r2SCAN gives Ba$_2$CaMgC$_4$O$_{12}$ in Pm, monoclinic an average nearest-neighbor distance at the 7-coordinate Mg site of 2.300 Å.